First-principles data

We ran DFT-r2SCAN on WMoPt3 (C2/m) and found that its optical reflectivity R at 450 nm is 60 %, its optical reflectivity R at 550 nm is 62 %, its optical reflectivity R at 633 nm is 64 % and its optical reflectivity R at 650 nm is 64 %.

We ran DFT-r2SCAN on Ni$_{3}$Al$_{9}$Si (#194) and found that its optical reflectivity R at 450 nm is 71 %, its optical reflectivity R at 550 nm is 73 %, its optical reflectivity R at 633 nm is 73 % and its optical reflectivity R at 650 nm is 73 %.

When ThCuSi (#187) is calculated with DFT-r2SCAN, the optical reflectivity R at 450 nm is 51 %, the optical reflectivity R at 550 nm is 49 %, the optical reflectivity R at 633 nm is 50 % and the optical reflectivity R at 650 nm is 50 %.

We ran DFT-r2SCAN on Pd6PtZn (Fm-3m) and found that its optical reflectivity R at 450 nm is 60 %, its optical reflectivity R at 550 nm is 68 %, its optical reflectivity R at 633 nm is 74 % and its optical reflectivity R at 650 nm is 75 %.

When SrSnS2F (P4/nmm) is calculated with DFT-r2SCAN, the optical reflectivity R at 450 nm is 22 %, the optical reflectivity R at 550 nm is 17 %, the optical reflectivity R at 633 nm is 24 % and the optical reflectivity R at 650 nm is 24 %.

We ran DFT-r2SCAN on YbRh$_{2}$Ge$_{2}$ (#139) and found that its optical reflectivity R at 450 nm is 43 %, its optical reflectivity R at 550 nm is 51 %, its optical reflectivity R at 633 nm is 51 % and its optical reflectivity R at 650 nm is 51 %.

We ran DFT-r2SCAN on Au$_{2}$GaGe (#160) and found that its optical reflectivity R at 450 nm is 76 %, its optical reflectivity R at 550 nm is 81 %, its optical reflectivity R at 633 nm is 83 % and its optical reflectivity R at 650 nm is 83 %.

We ran DFT-r2SCAN on MgPdAu2 (P4/mmm) and found that its optical reflectivity R at 450 nm is 51 %, its optical reflectivity R at 550 nm is 60 %, its optical reflectivity R at 633 nm is 69 % and its optical reflectivity R at 650 nm is 70 %.